## 3R-MoSe2
r2SCAN+rVV10 results
cell volume per atom: 20.7 Å3/atom

## Mg2Li3SbTe2 (P3m1, trigonal)
DFT (r2SCAN) results
mass density: 3.49 g/cm3
energy relative to competing phases: 10 meV per atom
cohesion energy: 2.87 eV atom⁻¹

## NbTlOCl4 (C2, monoclinic)
r2SCAN+rVV10 results
mass density: 4.53 g/cm3
energy relative to competing phases: -9 meV per atom
cohesion energy: 4.26 eV atom⁻¹

## CsSrI3 (Cmcm)
hybrid DFT (HSE06) results
calculated energy band gap: 4.77 eV

## Ba3As2 (Cmcm, orthorhombic)
r2SCAN+rVV10 results
E_f: -0.96 eV atom⁻¹

## ThBiI7 (C2/m, monoclinic)
r2SCAN+rVV10 results
mass density: 5.51 g/cm3
energy relative to competing phases: 40 meV per atom
cohesion energy: 3.08 eV atom⁻¹

## Ge3O5F2 (Immm)
r2SCAN+rVV10 results
E_f: -2.03 eV atom⁻¹

## AlScBeO4 (Pnma, orthorhombic)
DFT (r2SCAN) results
mass density: 3.66 g/cm3
energy relative to competing phases: 1 meV per atom
cohesion energy: 6.67 eV atom⁻¹

## Rh2NdGe2 (001) (I4/mmm, tetragonal)
RPBE results
E_ad of C using RPBE: 3.47 eV

## AlThGeSi (0001) (P-3m1, trigonal)
DFT (r2SCAN) results
dissociative adsorption barrier of gas-phase H2 (r2SCAN): 0.92 eV
r2SCAN transition-state energy for H2 dissociation: 0.92 eV
adsorption energy ΔE_ads of H2 dissociated into neighboring fragments, calculated with r2SCAN: -0.61 eV

## Li2NiO3 (C2/m), (11-1) surface, no spin
DFT (r2SCAN) results
surface energy per unit area: 1.57 J/m^2

## RhScRa3O6 (C2/m, monoclinic)
DFT (r2SCAN) results
energy relative to competing phases: -34 meV per atom